Calculated properties

## H interstitial near the amorphous Al2O3/amorphous In3GaZn2O8 interface, 0.5 Å inside a-In3GaZn2O8 from interface 1, coordinated by 1 O (q = +1) or by 1 In and 1 Zn (q = -1)
TASK results
remark: one site in one model; its depth differs with its charge; the same calculation in HSE06 missed its lab check
defect effective U parameter centered on charge state 0: -3.89 eV

## SiO2 on (111)-oriented Si, Si dangling bond (backed by three Si, a centre of the Pb family) near the interface, z = 0.9 Å into Si, with z = 0 at interface 2
HISS results
remark: one site in one model; the same calculation in HSE06 failed its lab check
defect effective U parameter centered on charge state 0: 1.09 eV

## N vacancy near the interface of Si3N4 on the polar faces of Al0.25Ga0.75N, 3.4 Å into the amorphous Si3N4 from interface 1, the metal face, (0001), of Al0.25Ga0.75N against Si3N4, at a site bonded to 3 Si
r2SCAN meta-GGA results
remark: one site in one model; includes a wider rearrangement of the stack; the same calculation in HSE06 missed its lab check
defect effective U parameter centered on charge state 0: 0.20 eV

## an O vacancy near the interface of HfO2 on Si(001), 3.2 Å into the amorphous HfO2 from interface 2, the lower (001) face of Si against HfO2, at a site bonded to 3 Hf
HSE06 hybrid DFT results
remark: one site in one model; not converged with the cell's size; a lower structure may be missing; this method missed its lab check
defect effective U parameter centered on charge state +1: 0.75 eV

## interstitial O in amorphous InGaZnO4 (cooled at 270 K/ps), at a site where it rests at charge 0 as a peroxide ion, with O bonded to Zn at 2.02 Å, Ga at 2.06 Å, and O bonded to Ga at 1.98 Å, Zn at 2.03 Å
r2SCAN meta-GGA results
remark: a learned potential made the glass; not checked against measurements, and a related check on crystals missed; a single hole may be bound too weakly; one site in one model; includes a lasting rearrangement of the glass
effective correlation energy U_eff: 0.09 eV

## H interstitial near the amorphous HfO2/amorphous InGa3Zn2O8 interface, 0.2 Å inside a-InGa3Zn2O8 from interface 1, coordinated by 1 O (q = +1) or by 1 Hf and 1 Zn (q = -1)
HISS results
remark: one site in one model; the same calculation in HSE06 missed its lab check
defect effective U parameter centered on charge state 0: -3.83 eV

## C dangling bond (backed by three Si, a C adatom on the hollow site) near the interface of SiO2 on the polar faces of 4H-SiC (model 3), 0.4 Å into the a-SiO2 from interface 1, (0001) Si face of 4H-SiC in contact with SiO2
HSE06 hybrid DFT results
remark: one site in one model; this method missed its lab check
defect effective U parameter centered on charge state 0: 1.97 eV

## a-SiO2/a-InGaZnO4 interface with a nearby oxygen vacancy, site in the amorphous InGaZnO4 film, 2.2 Å off interface 1, bonds to 1 gallium, 1 indium and 1 zinc
TASK results
remark: one site in one model; a lower structure may be missing; the same calculation in HSE06 missed its lab check
defect effective U parameter centered on charge state +1: -1.13 eV

## O interstitial in amorphous In-Ga-O (In:Ga = 1:5), average over sites
HSE06 (relaxed in HSE06) results
remark: a learned potential made the glass; not checked against measurements, and a related check on crystals missed
effective correlation energy U_eff: -0.79 eV

## O2 molecule at an interstitial site in amorphous InGaZnO with an In:Ga:Zn ratio of 5:1:3, at a site beside a void where it rests at charge 0 as a triplet O2 molecule, with O bonded to Zn at 2.40 Å, In at 2.62 Å, and O bonded to no metal
HSE06 (relaxed in HSE06) results
remark: a learned potential made the glass; not checked against measurements, and a related check on crystals missed; one site in one model
effective correlation energy U_eff: 0.11 eV

## interstitial O in amorphous In-Ga-Zn oxide (In:Ga:Zn = 2:3:1), at a site where it rests at charge 0 as a peroxide ion, with O bonded to In at 2.12 Å, In at 2.19 Å, and O bonded to Ga at 2.00 Å, Ga at 2.03 Å
HSE06 hybrid DFT results
remark: a learned potential made the glass; not checked against measurements, and a related check on crystals missed; a single hole may be bound too weakly; one site in one model
effective correlation energy U_eff: -0.60 eV

## H interstitial near the amorphous Al2O3/amorphous InGaZnO4 interface, on the a-Al2O3 side, 5.2 Å from interface 2, bonds: 1 O at charge +1, 1 Al at charge -1
HSE06 hybrid DFT results
remark: one site in one model; this method missed its lab check
defect effective U parameter centered on charge state 0: -3.65 eV

## Ga vacancy near the interface of Al2O3 on GaN(0001), interface 1: Ga-polar GaN(0001) against Al2O3, site 0.8 Å into GaN with 3 N and 1 O neighbours
r2SCAN meta-GGA results
remark: one site in one model; the defect moves or rebonds away from this site; includes a wider rearrangement of the stack; not converged with the cell's size; a broken-symmetry spin state; the same calculation in HSE06 missed its lab check
defect effective U parameter centered on charge state +1: -0.39 eV
defect effective U parameter centered on charge state 0: -0.50 eV

## O interstitial near the amorphous HfO2/amorphous InGaZn4O7 interface, interface 1, depth 4.3 Å into a-HfO2, CN(Hf) = 2 and CN(O) = 1 for charge +2, CN(Hf) = 3 for charge -2
HISS results
remark: one site in one model; not converged with the cell's size; the same calculation in HSE06 missed its lab check
defect effective U parameter centered on charge state +1: 0.46 eV
defect effective U parameter centered on charge state 0: 1.42 eV
defect effective U parameter centered on charge state -1: -1.04 eV

## hole-induced peroxide defect in amorphous Ga2O3 (self-trapped holes, net charge +2), on atoms within a few Å of an O site at the top of the valence band, originally bonded to Ga at 1.78 Å, Ga at 1.78 Å
DD-PBE0 results
remark: a learned potential made the glass; not checked against measurements, and a related check on crystals missed; a single hole may be bound too weakly; one site in one model
effective correlation energy U_eff: -1.17 eV

## peroxide O-O dimer (self-trapped holes, defect charge +2) in amorphous In-Ga-O (1:1 In:Ga), on atoms within a few angstroms of one oxygen site at the valence band top, originally bonded to gallium at 1.87 Å and indium at 2.04 and 2.23 Å
HISS results
remark: a learned potential made the glass; not checked against measurements, and a related check on crystals missed; a single hole may be bound too weakly; one site in one model; a lower form of another sort isn't counted
effective correlation energy U_eff: -0.95 eV